Calculated properties

Crystal, Symmetry, Case, Functional, Remark, Result
ordered In0.25Al0.75P, "P-43m, No. 215", "substitutional ruthenium impurity at the indium site, chemically ordered alloy", r2SCAN with HSE06 band edges, less sure for a partly filled d or f shell; the host's gap may be too narrow, (+/0) thermodynamic transition level above the valence band edge 1.21 eV; (+/0) thermodynamic transition level below the conduction band edge 1.20 eV; (0/-) thermodynamic transition level above the valence band edge 1.81 eV; (0/-) thermodynamic transition level below the conduction band edge 0.59 eV
"W(110)-(2×1)-O surface, 0.5 ML O in threefold hollows", -, "band of the antisymmetric C-H stretch of CH3 bonded to Si (6 modes per cell) at the reacting site after the step SiMe3(NMe2) → SiMe3* + NMe2*, 1.1 nm² surface cell", DFT (PBEsol), the product may have lower forms, avg. bond length (stretching bonds) 1.103 angstrom
4H-SiC, "P63mc, No. 186", "complex formed by a substitutional aluminum impurity at the silicon site and a substitutional boron impurity at the carbon site, lowest-energy configuration for each charge state", r2SCAN meta-GGA, not checked against measurements, "Ω_rel for q = -1 with E_F at the valence-band maximum 8.3 Å^3; Ω_rel for q = -1 with E_F at the conduction-band minimum 8.0 Å^3; slope of defect formation energy vs. (001) biaxial tensile strain, charge state -1, Fermi level at VBM -155 meV/%; dE_f/dε for uniaxial stress ∥ [100] (ε > 0 in tension, q = -1, E_F = E_VBM, min. over orientations) -105 meV/%; max ∂E_form/∂ε for [100] uniaxial stress, tension positive, maximum taken over orientations, charge state q = -1, ε_F = VBM -41 meV/%"
the gas-phase insertion SiCl(CH3)3 + SiHCl → CH3Si(CH3)2SiHCl2, -, -, PW6B95-D3(BJ)//ωB97X-D3(BJ), the same calculation in ωB97M-V missed its lab check on activation energies, activation enthalpy at 298 K relative to the separated reactants on the singlet surface 4.0 kJ mol⁻¹
amorphous In-Ga-Zn-O (In:Ga:Zn = 2:1:3), -, "Zn atom (bonded to 4 O at 1.94 to 2.04 Å), defect-free quenched configuration #5", r2SCAN with semicore states, such values missed their lab check; a learned potential made the glass, zinc-67 quadrupolar coupling C_Q 20.5 MHz
Re_6 cluster on the clean NiAl(110) surface, -, unreacted on the surface, r2SCAN+rVV10, this method missed its lab check; the program warned about an electronic state, energy of the heaped or upright form relative to the flat-lying form 0.35 eV
baddeleyite (ZrO2), -, "substitutional strontium impurity at the zirconium site, overall spin moment 0 μB when the defect charge is 0, 1 μB when it is -1, metastable arrangement when it is -1", r2SCAN meta-GGA, one charge is never the lowest (negative U); this method missed its lab check, (0/-) thermodynamic transition level above the valence band edge 0.74 eV; (0/-) thermodynamic transition level below the conduction band edge 3.41 eV
amorphous Ga-Zn oxide (Ga:Zn = 1:2), -, "Zn atom (neighbours O at 1.89, 1.89, 2.13 and 2.14 Å; nearest metal Zn at 2.73 Å; 3.43 Å from the defect) at an O vacancy (charge +2; the missing O was bonded to 3 Zn; nearest metals Zn at 1.8 Å, Zn at 1.9 Å, Ga at 3.0 Å, Ga at 3.1 Å and Ga at 3.2 Å)", HSE06 on r2SCAN geometries, such values missed their lab check; a learned potential made the glass; includes a lasting rearrangement of the glass, zinc-67 quadrupolar coupling C_Q -34.6 MHz; quadrupolar asymmetry parameter η_Q 0.61
CoSi2, "Fm-3m, No. 225", "cleavage fracture on a (111) plane decorated with N_Si substitutional defects, fluorite (C1) structure, 2.05 N atoms/nm², i.e. 1 per 4 primitive cells of the cleavage plane, no net charge in the cell, fracture between atomic planes separated by 1.53 Å, both surfaces terminated by Si", PBEsol on rescaled r2SCAN geometries, not checked against measurements; may be of another magnetic state, "change in unrelaxed cleavage energy per N atom with respect to the pristine crystal 0.22 eV; σ_max of the rigid traction–separation curve (estimated at the r²SCAN peak position) 30.8 GPa; relative shift of the maximum traction from the pure-crystal value, estimated at the opening of maximum traction in r2SCAN 5.6 %"
amorphous In-Ga-Zn-O (In:Ga:Zn = 2:3:1), -, "O atom (bonded to 2 Ga and 1 Zn at 1.79 to 1.95 Å), defect-free quenched configuration #8", LAK on r2SCAN geometries, such values missed their lab check; a learned potential made the glass, nuclear quadrupole coupling constant C_Q of ¹⁷O 4.53 MHz
reactant complex of the gas-phase oxidative addition Rh(Me-amd)(CO)2 + Cl2 → Rh(Me-amd)Cl2(CO)2, -, "singlet; Me-amd: N,N'-dimethylacetamidinate", ωB97X-D3(BJ), -, "scissile Cl–Cl bond distance 2.04 angstrom; Mayer bond order of the Cl-Cl bond cleaved in the reaction 0.95; bond distance d_Rh–Cl of the shorter bond created by the reaction 2.80 angstrom; Rh-Cl Mayer index, shorter of the reaction's new bonds 0.27; Rh–Cl distance for the longer bond formed in the reaction 4.83 angstrom; rhodium–chlorine Mayer bond order for the longer bond formed during the reaction 0.10"
diamond cubic Si, Fd-3m, "Ge on Si's site next to interstitial Cu, charge 0, spin 1/2, about C2v symmetry, nucleus: Si with 3 Si at 2.35 to 2.38 Å, 1 Ge at 2.44 Å and 1 Cu at 2.45 Å, 2.45 Å from the atom with the most spin, mean of 2 alike", HSE06 hybrid DFT, probably depends on the cell's size; the isotropic part lacks core polarization, Fermi-contact hyperfine coupling a for silicon-29 -24.0 MHz; b(²⁹Si) (A∥ = a + 2b) 0.33 MHz
MoN, "Pnma, No. 62", platinum interstitial, PBEsol on r2SCAN geometries, "not checked against measurements; the perfect host can distort, which makes this less sure; it pushes an atom of N off its site", E_sol(Pt) vs. bulk Pt 7.88 eV
RuAl, Pm-3m, "V migration by the vacancy mechanism, starting from V on Ru's site and a vacancy of Ru, whose lowest pair has V moved to Al's site", r2SCAN meta-GGA, -, vanadium Bader net charge in the minimum-energy state 1.12 e; magnetic moment of V in the lowest-energy state 0 Bohr magnetons; relaxation volume in the lowest-energy state 2.0 Å^3; closest V-Ru contact in the lowest-energy structure 2.40 angstrom; closest V-Al contact in the lowest-energy structure 2.82 angstrom
bilayer of HfSSe (Se-Hf-S from the bottom) on GaSe sliding from AbbA BaC to AbbA CbA stacking, -, "stacking listed bottom to top, anions in uppercase, layers strained to a common in-plane lattice constant", optB86b-vdW, not checked against measurements, "unit cell length a 3.720 angstrom; Δ(V_vac,top − V_vac,bottom) -48.9 mV; switchable out-of-plane polarization P_2D (half the absolute change in dipole per area) 0.217 pC/m"
"HfO2 (monoclinic, (001) orientation) on SiO2 (amorphous)", -, O atom (bonded to 2 Si at 1.62 to 1.65 Å with an angle of 109°; 5.3 Å from the defect's centre; 2.0 Å into the amorphous SiO2 from the interface) at an O vacancy (charge 0; 6.2 Å into the amorphous SiO2 from the interface) in a stack, r2SCAN ΔSCF on HSE06 geometries, atoms' shifts narrowly missed their lab check; one small model of the interface; includes this model's interface dipole, "O 1s XPS peak shift on the binding-energy scale, measured from the mean position inside the defect-free monoclinic-phase HfO2 1.61 eV"
second transition state in the aqueous cleavage of the Si-O bond of Si(OH)3-OB(OH)2 (a cluster model of borosilicate glass) by H2PO4⁻, -, "3 further explicit waters, etchant at 1 mol/L, associative path; at this point: Si-O breaks and H transfer", B3LYP-D4/C-PCM, -, Si–O distance to the leaving group 1.884 angstrom; abs(ν_imag) 697 cm⁻¹
sinoite (Si2N2O), -, "substitutional vanadium impurity at the silicon site, charge -1, spin 1, about C1 symmetry, nucleus: Si with 1 O at 1.64 Å and 3 N at 1.67 to 1.74 Å, 3.0 Å from the atom with the most spin, mean of 2 alike", r2SCAN on HSE06 geometries, -, N↑ − N↓ in the atom's Voronoi cell 0.010 electrons
β-Si3N4, "P63/m, No. 176", "substitutional silver impurity at the silicon site, charge +1, spin 2, about Cs symmetry, nucleus: N with 2 Si at 1.71 Å and 1 Ag at 2.05 Å, 3.08 Å from the atom with the most spin", HSE06 hybrid DFT, the ground state is unsure, smallest-magnitude principal value of the ¹⁴N hyperfine tensor -0.17 MHz; ¹⁴N principal hyperfine coupling constant (middle by magnitude) 1.55 MHz; ¹⁴N hyperfine A-tensor eigenvalue with the largest absolute value 19.0 MHz; part of the ¹⁴N hyperfine constant a_iso due to core-electron spin polarization -7.03 MHz
the reaction Zr(MeCp)* → Zr(cyclo[C(CH3)CHCCHCH])* + H* on Al-terminated D023-ZrAl3(110), -, -, rev-vdW-DF2, this method puts whole depositions too far uphill, reaction energy at infinite separation of the adsorbed species 0.59 eV
otherwise H-terminated diamond (111) surface, -, "reaction NH3(g) → NH2* + H* (dissociative adsorption) at two neighbouring top atoms (bare C and bare C), 0.88 nm² supercell", transition-state theory on HSE06-D3(BJ)//r2SCAN+rVV10, r2SCAN+rVV10 missed its lab check on barriers; a spin crossing wasn't calculated; a structure isn't fully relaxed; its electronic state is in doubt, log10 of the gas-surface reaction rate in s⁻¹ per free site at a reactant gas pressure of 1 Torr and 700 °C 1.8; log10 of the gas-surface reaction rate in s⁻¹ per free site at a reactant gas pressure of 1 Torr and 900 °C 2.2; log10 of the gas-surface reaction rate in s⁻¹ per free site at a reactant gas pressure of 1 Torr and 1100 °C 2.5
amorphous indium zinc oxide with an atomic In:Zn ratio of 5:1, -, "H atom (of a hydroxyl; nearest O at 0.992 and 1.75 Å; its O has Zn at 2.04 Å (which has 5 O), In at 2.23 Å (5 O), In at 2.36 Å (6 O)) at interstitial H (charge +1; as a hydroxyl; nearest metals Zn at 2.4 Å, In at 2.6 Å, Zn at 2.7 Å, In at 2.7 Å and In at 2.8 Å)", r2SCAN meta-GGA, "such values missed their lab check, which had only other elements; a learned potential made the glass", ²H QCC (C_Q) 0.211 MHz; quadrupolar asymmetry parameter η_Q 0.04
InGaZnO4, "P2/m, No. 10", "complex formed by a substitutional magnesium impurity at the zinc site and a substitutional nitrogen impurity at the oxygen site, ordered cation arrangement, at the O site with 2 Ga and 2 Zn nearest neighbours, mean distance 1.99 Å, net magnetization 1 μB in charge state +2 and 0 μB in charge state +1, metastable structure in charge state +1", DD-r2SCAN, "one charge is never the lowest (negative U); the pair isn't bound at some charges; such barriers missed their lab check, and real ones can be far lower", "classical thermal barrier for electron capture from the 1D configuration-coordinate model, starting charge state +2 0.07 eV; Marcus barrier for electron capture in charge state +2 0.07 eV; hole capture barrier E_b (classical, CCD, initial charge state q = +1) 0.11 eV; ΔE_b for h⁺ capture (Marcus), initial charge state +1 0.09 eV"
a 4-atom Zn cluster on monolayer 1T-HfS2, -, "lowest form found, unreacted with the surface", DFT (PBEsol), the same calculation in r2SCAN+rVV10 missed its lab check, E_b/n relative to isolated adatoms (positive = attractive) 0.56 eV; ΔE for detaching one adatom to infinite separation on the surface 0.55 eV; energy per atom relative to the bulk metal 0.78 eV; E_b/n relative to isolated gas-phase atoms (positive = bound) 0.80 eV; ΔE of fission into supported clusters of size 2 and 2 1.20 eV
amorphous In-Zn oxide (In:Zn = 1:5), -, "O atom (bonded to 1 In and 3 Zn; 2.75 Å from the defect) (the lower in coupling of 2 such) at an O vacancy holding two H (charge 0; as two H on metals; the missing O was bonded to 4 Zn; nearest metals Zn at 1.9 Å, Zn at 1.9 Å, Zn at 2.3 Å, Zn at 2.4 Å and Zn at 3.1 Å)", r2SCAN meta-GGA, such values missed their lab check; a learned potential made the glass, nuclear quadrupole coupling constant C_Q of ¹⁷O -2.44 MHz; quadrupolar asymmetry parameter η_Q 0.58
amorphous In-Ga-Zn oxide (In:Ga:Zn = 10:1:1), -, "O atom (of a hydroxyl; neighbours Zn at 2.09 Å (which has 5 O), In at 2.20 Å (6 O), In at 2.29 Å (5 O); H at 0.969 Å; 0.97 Å from the defect) at interstitial H (charge -1; as a hydroxyl; nearest metals Zn at 2.5 Å, In at 2.6 Å, In at 2.8 Å, In at 2.9 Å and In at 3.3 Å)", HSE06 on r2SCAN geometries, "such values missed their lab check; a learned potential made the glass; it may ionize in a larger cell; metals trap two of the electrons, and in HSE06 such forms are almost never as stable as charge +1", nuclear quadrupole coupling constant C_Q of ¹⁷O -6.50 MHz; quadrupolar asymmetry parameter η_Q 0.38
transition state for the gas-phase protolysis reaction In(CH3O)2(CH3) + CH3OH → In(CH3O)3 + CH4, -, reaction path with 2S+1 = 1, ωB97X-D3(BJ), -, imaginary-mode wavenumber (magnitude) 1455 cm⁻¹; Hirshfeld fragment charge (first reactant) 0.07 e
Ir(111) (clean surface), -, "ordered monolayer of the phosphonic acid C10H6F17O3P (R-PO(OH)2 → RPO3H* + ½ H2, R = 1H,1H,2H,2H-perfluorodecyl), grafting density 2.62 molecules/nm², 1 per simulation cell", BEEF-vdW on rev-vdW-DF2 geometries, not checked against measurements, substrate work function before coating 5.72 eV
Al(N)3 dangling-bond defect near the interfaces of Si3N4 with the polar faces of Al0.25Ga0.75N, -, "0.7 Å into the Al0.25Ga0.75N from interface 1, the metal face, (0001), of Al0.25Ga0.75N against Si3N4, total charge 0, reaction: Al-H + HF → Al-F + H2", HISS, one path at one site in one model; not checked against measurements, "reaction energy referenced to isolated reactants, with the products fully separated -1.82 eV"
Ti2AlC, "P63/mmc, No. 194", "fluorine interstitial, most favorable position, F surrounded by 3 Al and 2 Ti atoms, with respect to F in gaseous F2", PBEsol on rescaled r2SCAN geometries, not checked against measurements, solution energy without ZPE correction -2.99 eV; solution energy including r2SCAN zero-point energy -2.99 eV
Si vacancy near the Si3N4/Si(111) interface, -, "Si side of interface 1, 7.0 Å in, site bound to 4 Si", HSE06 hybrid DFT, one site in one model; this method missed its lab check, "energy of the 0/-1 charge transition level above the valence-band maximum of silicon 0.82 eV; trap depth below the Si conduction band, 0/-1 transition 0.31 eV; ε(0/-1) − E_VBM, a-Si3N4 2.26 eV; CTL (0/-1) depth below the a-Si3N4 CBM 2.18 eV"
protolytic ligand substitution of HfI4(g) with CH3CH(CH3)OH(g) that produces Hf(CH3CH(CH3)O)I3(g) and releases HI(g), -, -, transition-state theory with Eckart tunneling on ωB97M-V//ωB97X-D3(BJ), this method missed its lab check on rates, "log10 P_rxn (per collision, T = 100 °C, high-pressure limit) -4.4; log10 P_rxn (per collision, T = 200 °C, high-pressure limit) -4.6; log10 P_rxn (per collision, T = 300 °C, high-pressure limit) -4.8; log10 P_rxn (per collision, T = 400 °C, high-pressure limit) -4.9"